Calculated properties

- ordered Zr2Zn0.5Cd0.5 (P4/nmm, No. 129): DFT-PBEsol formation energy from the elements -0.2 eV atom⁻¹
- Ru3ZrN4 (Cmmm, No. 65), external pressure of 6 GPa: DFT-PBEsol V/N 10 Å³ per atom
- In3As2Sb (P-3m1, No. 164): OFR2 electronic DOS in a window of about ±0.2 eV centered on the Fermi energy 0.468 states/eV per atom
- Au8TaZr3 (Immm, No. 71): DFT-PBEsol V/N 18 Å³ per atom
- Bi2Ge2Se7 (C2/m, No. 12): WC V/N 29 Å³ per atom
- MgIn2Se2Te2 (C2), -3.6% biaxial strain in the (001) plane: DFT-PBEsol V/N 30 Å³ per atom
- LaCuF4 (P4/mmm): DFT-PBEsol theoretical density 5.437 g/cc, ⟨dNN⟩ 2.400 Å, unit cell dimension a 3.983 Å, c 5.362 Å, average distance from the Cu site to its 8 nearest neighbors 2.400 Å
- RbAgHgS2 (I-4m2): DFT-PBEsol (remark: doubtful: the gap is so narrow that the bands may be inverted) electron effective mass 0.10 m₀